Computed values

Compound & Space group & System & Functional & Remark & Result \\
\hline
monoclinic HfO2 & P21/c & Sn on Hf's site next to Y on Hf's site, charge +1, spin 1, about C1 symmetry, nucleus: Y with 7 O at 2.20 to 2.38 Å, part of the defect, 2.25 Å from the atom with the most spin & DD-PBE0 on HSE06 geometries & - & site spin magnetisation (Voronoi-cell integration) 0.005 electrons \\
4H-silicon carbide & - & silicon-site vanadium adjacent to a carbon monovacancy, 4H polytype, charge 0, spin 1/2, on the hexagonal site of C and the hexagonal site of Si, about Cs symmetry, nucleus: Si with 3 C at 1.86 to 1.90 Å, 2.79 Å from the atom with the most spin, mean of 2 alike & DFT-HSE06 & - & site spin magnetisation (Voronoi-cell integration) -0.009 electrons; net s-electron spin within the atom's projector augmented-wave sphere -0.004 electrons; atomic p spin population ρ_p (PAW sphere) -0.002 electrons \\
β-silicon nitride & - & silicon-site bismuth, charge -2, spin 1/2, about Cs symmetry, nucleus: Bi with 4 N at 2.17 to 2.55 Å, part of the defect and with the most spin & PBEsol on HSE06 geometries & - & site spin magnetisation (Voronoi-cell integration) 0.454 electrons \\
disilicon dinitride oxide & Cmc2_1 & silicon-site chromium, charge 0, spin 1, about C1 symmetry, nucleus: Si with 1 O at 1.62 Å and 3 N at 1.71 to 1.73 Å, 2.98 Å from the atom with the most spin, mean of 3 alike & PBEsol on HSE06 geometries & - & site spin magnetisation (Voronoi-cell integration) 0.011 electrons \\
m-zirconium oxide & - & zirconium-site rhodium, charge 0, spin 1/2, about C1 symmetry, nucleus: Zr with 7 O at 2.06 to 2.28 Å, 3.41 Å from the atom with the most spin & DD-PBE0 on HSE06 geometries & - & site spin magnetisation (Voronoi-cell integration) 0.001 electrons \\
corundum (aluminium oxide) & - & aluminum-site technetium, charge +1, spin 3/2, about C3 symmetry, nucleus: Tc with 6 O at 1.96 to 2.00 Å, part of the defect and with the most spin & DD-PBE0 on HSE06 geometries & - & site spin magnetisation (Voronoi-cell integration) 2.414 electrons \\
HZO & Pc & hafnium-site lanthanum adjacent to hafnium-site tantalum, polar orthorhombic phase, Hf and Zr in alternate (001) planes, charge +1, spin 1/2, about C1 symmetry, nucleus: La with 8 O at 2.29 to 2.96 Å, part of the defect, 2.32 Å from the atom with the most spin & r2SCAN on HSE06 geometries & a lower, rearranged state exists & site spin magnetisation (Voronoi-cell integration) 0.032 electrons \\
zinc-blende SiGe & F-43m & Nb on Si's site, an ordered alloy, charge 0, spin 1/2, about D2d symmetry, nucleus: Nb with 4 Ge at 2.54 Å, part of the defect and with the most spin & DFT-HSE06 & - & site spin magnetisation (Voronoi-cell integration) 0.905 electrons; net s-electron spin within the atom's projector augmented-wave sphere 0.010 electrons; atomic p spin population ρ_p (PAW sphere) 0.002 electrons; d-orbital spin population in the atom's PAW sphere 0.719 electrons \\
wurtzite AlN & P63mc & Y on Al's site next to interstitial N, charge 0, spin 1/2, about Cs symmetry, nucleus: Y with 6 N at 2.16 to 2.86 Å, part of the defect, 2.28 Å from the atom with the most spin & PBEsol on HSE06 geometries & - & site spin magnetisation (Voronoi-cell integration) 0.044 electrons \\
silicon & - & substitutional carbon adjacent to substitutional tellurium, charge +1, spin 1/2, about C3v symmetry, nucleus: Si with 4 Si at 2.35 to 2.36 Å, 5.51 Å from the atom with the most spin, mean of 3 alike & DFT-HSE06 & sensitive to the k-mesh & site spin magnetisation (Voronoi-cell integration) 0.013 electrons; net s-electron spin within the atom's projector augmented-wave sphere 0.001 electrons; atomic p spin population ρ_p (PAW sphere) 0.005 electrons \\
hexagonal La2O3 & P-3m1 & Mn on La's site, charge +2, spin 1, about C3v symmetry, nucleus: La with 7 O at 2.35 to 2.73 Å, 4.03 Å from the atom with the most spin, mean of 6 alike & PBEsol on HSE06 geometries & - & site spin magnetisation (Voronoi-cell integration) 0.001 electrons \\
gallium(III) nitride & - & gallium-site cadmium adjacent to gallium-site indium, charge 0, spin 1/2, about Cs symmetry, nucleus: Cd with 4 N at 2.14 to 2.25 Å, part of the defect, 2.25 Å from the atom with the most spin & DFT-HSE06 & - & site spin magnetisation (Voronoi-cell integration) 0.043 electrons; net s-electron spin within the atom's projector augmented-wave sphere -0.017 electrons; atomic p spin population ρ_p (PAW sphere) 0.022 electrons; d-orbital spin population in the atom's PAW sphere 0.046 electrons; atomic f spin population ρ_f (PAW sphere) 0.003 electrons \\
diamond-cubic Ge & Fd-3m & N on Ge's site next to Si on Ge's site, at the measured lattice, charge 0, spin 1/2, about Cs symmetry, nucleus: Si with 1 N at 1.80 Å and 3 Ge at 2.42 to 2.50 Å, part of the defect, 3.8 Å from the atom with the most spin & PBEsol on HSE06 geometries & - & site spin magnetisation (Voronoi-cell integration) 0.017 electrons \\
bixbyite yttrium(III) oxide & - & yttrium-site silicon adjacent to an oxygen monovacancy, charge 0, spin 1/2, on the Y site with 6 O at a mean 2.28 Å, about C1 symmetry, nucleus: Y with 5 O at 2.21 to 2.32 Å, 3.22 Å from the atom with the most spin & r2SCAN on HSE06 geometries & this charge is never the stable one & site spin magnetisation (Voronoi-cell integration) 0.068 electrons \\
zinc-blende GaP & F-43m & Mg on Ga's site next to a vacancy of P, charge -1, spin 1/2, about Cs symmetry, nucleus: P with 4 Ga at 2.36 to 2.41 Å, 2.41 Å from the atom with the most spin & DD-PBE0 on HSE06 geometries & - & site spin magnetisation (Voronoi-cell integration) 0.031 electrons \\
C & Fd-3m & Au on C's site, charge -2, spin 1/2, about Cs symmetry, nucleus: C with 4 C at 1.52 to 1.55 Å, 2.32 Å from the atom with the most spin & r2SCAN on HSE06 geometries & - & site spin magnetisation (Voronoi-cell integration) 0.024 electrons \\